First-principles data

When an O atom (neighbours Ga at 1.85 Å (which has 5 O), Zn at 2.02 Å (4 O), In at 2.09 Å (4 O); 3.32 Å from the defect) at an O vacancy holding two H (charge 0; as two H on metals; the missing O was bonded to 2 In and 1 Ga; nearest metals In at 2.0 Å, Ga at 2.0 Å, In at 2.9 Å, Ga at 3.6 Å and Ga at 3.9 Å) in amorphous InGaZnO₄ (a-InGaZnO₄) is calculated with LAK on r2SCAN geometries (remark: such values missed their lab check; a learned potential made the glass; includes a lasting rearrangement of the glass), the ¹⁷O quadrupolar coupling constant C_Q is 4.89 MHz and the η (EFG) is 0.57. When an O atom (bonded to 3 Ga; 2.95 Å from the defect) at an O vacancy (charge 0; the missing O was bonded to 3 Ga; nearest metals Ga at 1.5 Å, Ga at 1.6 Å, Ga at 2.2 Å, Ga at 3.4 Å and Ga at 3.5 Å) in amorphous Ga₂O₃ (a-Ga₂O₃) is calculated with r²SCAN (remark: such values missed their lab check; a learned potential made the glass), the ¹⁷O quadrupolar coupling constant C_Q is 5.87 MHz and the η (EFG) is 0.26. We ran LAK on r2SCAN geometries on an O atom (bonded to 2 In, 1 Ga and 1 Zn; to 2 In and 1 Ga without the defect; 3.72 Å from the defect) at interstitial H (charge +1; as a hydroxyl; nearest metals Zn at 2.3 Å, Zn at 2.3 Å, Zn at 2.5 Å, In at 2.6 Å and In at 2.7 Å) in amorphous InGaZnO_x (In/Ga/Zn molar ratio 3/1/2) (remark: such values missed their lab check; a learned potential made the glass) and found that its ¹⁷O quadrupolar coupling constant C_Q is 3.33 MHz. We ran LAK on r2SCAN geometries on an O atom (bonded to 2 In and 1 Zn at 1.87 to 2.13 Å) in amorphous InGaZnO_x (In/Ga/Zn molar ratio 4/2/3) (quenched sample no. 5, free of defects) (remark: such values missed their lab check; a learned potential made the glass) and found that its ¹⁷O quadrupolar coupling constant C_Q is 3.85 MHz. We ran r²SCAN on an O atom (bonded to 2 Ga and 2 Zn; 2.80 Å from the defect) at an O vacancy holding two H (charge 0; as two H on metals; the missing O was bonded to 1 Ga and 3 Zn; nearest metals Ga at 1.9 Å, Zn at 2.0 Å, Zn at 2.0 Å, Zn at 2.3 Å and Ga at 3.4 Å) in amorphous InGaZnO_x (In/Ga/Zn molar ratio 1/3/6) (remark: such values missed their lab check; a learned potential made the glass; the sign means little, as η is near 1) and found that its ¹⁷O quadrupolar coupling constant C_Q is 2.72 MHz and its η (EFG) is 0.99.